Computed values

VLiSe2 (11-20) surface (R3m), d_slab = 16.8 Å
functional: HSE06 hybrid DFT
calculated band-gap energy: 0.89 eV

IrFe3Sr4Si4 (P-4m2), neutral vacant Si site (VSi) (next to 4 Fe), cell size N_atoms = 24
functional: GGA-PBEsol
average outward displacement of the defect's nearest neighbors: -0.248 angstrom
maximum host-atom displacement Δr_max: 0.272 angstrom

Ni4PtSc5 (P4/mmm)
functional: MACE-MPA-0 (machine-learned potential)
bulk modulus B_0: 113 GPa

La2Pd2Pb (P4/mbm), Ni substituting for Pd, 1 in 12
functional: GGA-PBEsol
substitution energy: 1.00 eV

Sn3Ge8Si (P3m1), Ga atom occupying a Si lattice site (GaSi), 1/4 substitution
functional: MACE-MPA-0 (machine-learned potential)
substitution energy: -0.22 eV

Ga2NP (Pmc21), (110) surface, 12.1 Å film
functional: GGA-PBEsol
valence band maximum below the vacuum level: 5.32 eV

W3TaSe6Te2 (P3m1), As atom occupying a Te lattice site (AsTe) (next to 3 Ta), 1/6 substitution
functional: r2SCAN meta-GGA
remark: doubtful: it includes the strain energy of another functional's geometry
substitution energy: 0.52 eV

MgPd6Zn5 (Cmmm)
functional: r2SCAN+SOC
electronic DOS in a window of about ±0.4 eV centered on the Fermi energy: 0.247 states/eV per atom

ScLa2Mg5 (I4/mmm)
functional: r2SCAN meta-GGA
lattice constant a: 5.094 angstrom
lattice constant c: 16.50 angstrom
ρ: 3.445 g cm⁻³
mean nearest-neighbour distance: 3.167 angstrom
separation of the closest pair of atoms: 3.096 angstrom

AgPt2Ge (C2/m)
functional: MGGAC
electronic DOS in a window of about ±0.4 eV centered on the Fermi energy: 0.320 states/eV per atom

Nb4Ta2As3P3 (Imm2)
functional: GGA-PBEsol
electronic DOS in a window of about ±0.4 eV centered on the Fermi energy: 0.234 states/eV per atom

Pt2MnSe6, atomically thin sheet
functional: GGA-PBEsol
valence band maximum below the vacuum level: 5.42 eV

LiH2SeI (Pmma), neutral vacant H site (VH), cell size N_atoms = 40
functional: r2SCAN meta-GGA
total spin magnetic moment of the cell: 1 μB
largest local magnetic moment (spin contribution): 0.210 μB

Co5Ti (Cmmm)
functional: GGA-PBEsol
electronic DOS in a window of about ±0.2 eV centered on the Fermi energy: 0.967 states/eV per atom
spin polarization around the Fermi energy: -45.36 %
G_Hill: 104.9 GPa
E_VRH: 271.9 GPa
largest local magnetic moment (spin contribution): 1.354 μB
Poisson's ratio (Voigt–Reuss–Hill average): 0.296

AlAuHf (11-20) surface (P-6m2), d_slab = 8.8 Å
functional: r2SCAN meta-GGA
surface energy per unit area: 1.88 J/m²

Pb2HgBr4 (C2/m), neutral vacant Pb site (VPb), cell size N_atoms = 35
functional: r2SCAN meta-GGA
average outward displacement of the defect's nearest neighbors: 0.053 angstrom
maximum host-atom displacement Δr_max: 2.102 angstrom

Ga3Al5PAs7 (Pm), neutral Ga interstitial, 32-atom cell, from the pure elements
functional: OFR2
remark: doubtful: it includes the strain energy of another functional's geometry
formation energy: 3.03 eV

InSiS3 (C2/m), atomically thin sheet, 1 layer thick
functional: PBEsol+D3(BJ)
directional harmonic mean hole mass ⟨1/m_h*⟩⁻¹: 0.827 m_0

AlP3 (10-11) surface (R-3m), d_slab = 10.2 Å
functional: HSE06 hybrid DFT
EA: 3.88 eV

ZnCo4Si3 (R3)
functional: r2SCAN meta-GGA
electronic DOS in a window of about ±0.4 eV centered on the Fermi energy: 0.369 states/eV per atom
spin polarization around the Fermi energy: -25.40 %
largest local magnetic moment (spin contribution): 0.680 μB

Bi5SbS2Te7 (Cm), sheet, 2 layers
functional: rVV10
directional harmonic mean hole mass ⟨1/m_h*⟩⁻¹: 0.350 m_0

FeRu2Nb (1 1 0) surface (P4/mmm), d_slab = 6.6 Å
functional: GGA-PBEsol
vacuum work function: 4.72 eV

Al5Ag4 (1 0 0) surface (P-1), d_slab = 8.1 Å
functional: HSE06 hybrid DFT
vacuum work function: 4.09 eV

Ga9NAs8 (P31m), neutral H interstitial, 36-atom cell, from the pure elements
functional: HSE06 hybrid DFT
remark: doubtful: it includes the strain energy of another functional's geometry
formation energy: 0.64 eV